First-principles data

| crystal | symmetry | case | functional | remark | defect formation enthalpy ΔHf [eV] |
|---|---|---|---|---|---|
| 4H-Ge | P63/mmc | neutral Ge vacancy (site 2 of 2), 32-atom cell, from the pure elements | RPBE | doubtful: it includes the strain energy of another functional's geometry | 1.95 |
| Al3NP2 | C222 | neutral P interstitial, 24-atom cell, from the pure elements | PET-OMAD-S (machine-learned potential) | - | 2.44 |
| SnSiO4 | I41/amd | neutral Sn vacancy, 36-atom cell, from the pure elements | DFT (PBE) | - | 11.01 |
| Ti3AlC | Pm-3m | neutral C-on-Al antisite, 35-atom cell, from the pure elements | DFT (LDA) | doubtful: it includes the strain energy of another functional's geometry | 2.96 |
| Heusler LiPd2Ge | - | neutral Pd-on-Ge antisite defect, vs. pure elements, 32 atoms/cell | DFT (r2SCAN) | - | 0.92 |
| KLiTe | P4/nmm | neutral Te vacancy, under -1% of biaxial strain in the (001) plane, 24-atom cell, from the pure elements | DFT (PBE) | - | 3.98 |
| H2Al2SO3 | - | neutral O vacancy (site 3 of 3) in a sheet, vs. pure elements, 32 atoms/cell | PBE+D3(BJ) | doubtful: it includes the strain energy of another functional's geometry | 4.39 |
| GeSi2 | P3m1 | neutral Si-on-Ge antisite (site 2 of 4), 36-atom cell, Si-rich | PET-OMAD-S (machine-learned potential) | - | 0.00 |
| NbWS2Se2 | P-6m2 | neutral W vacancy, 24-atom cell, from the pure elements | DFT (LDA) | doubtful: it includes the strain energy of another functional's geometry | 4.57 |
| Ga2Al2PAs3 | P-4m2 | neutral Ga vacancy, biaxial ε∥ = +0.5%, (001) plane in the ordered lattice's basis, cell size 32 atoms, μi at pure-element values | PET-MAD-S 1.6+D3(BJ) (machine-learned potential) | - | 3.91 |
| Ga3Al3NP5 | Cm | neutral P-on-Ga antisite (next to 2 N and 2 P), 36-atom cell, from the pure elements | DFT (PBE) | - | 1.53 |
| CdZnIn4O8 | F-43m | neutral O self-interstitial, vs. pure elements, 28 atoms/cell | DFT (PBEsol) | doubtful | 1.45 |